Computed values

| Compound | Space group | Case | Functional | Largest eigenvalue of the on-site force-constant matrix (all other atoms held fixed) [eV/Å²] | Self-force constant along the middle principal axis with the rest of the lattice frozen [eV/Å²] | Minimum principal value of the onsite force-constant tensor Φ_ii (all other atoms clamped) [eV/Å²] |
|---|---|---|---|---|---|---|
| 4H-SiC | - | complex of a C interstitial and a C interstitial, 4H polytype, charge +2, Cs symmetry, atom: the other of the defect's two C, with 2 C and 2 Si as neighbours | r2SCAN | 75.7 | 33.4 | 6.50 |
| Si-I | - | complex of Sn on a lattice site and N on a lattice site, charge 0, C3v symmetry, atom: the defect's N, with 3 Si as neighbours | r2SCAN | 15.8 | 15.5 | 3.34 |
| baddeleyite-type HfO2 | - | complex of a C atom occupying an O lattice site and a C atom occupying an O lattice site, charge -1, at a 4-fold site of O and a 3-fold site of O, C1 symmetry, atom: the other of the defect's two C, with 1 C and 3 Hf as neighbours | r2SCAN | 31.8 | 24.8 | 6.51 |
| beta-Si3N4 | P63/m | Mg on Si's site next to a vacancy of N, charge +1, Cs symmetry, atom: the defect's Mg, with 3 N as neighbours | r2SCAN | 23.8 | 19.8 | 3.65 |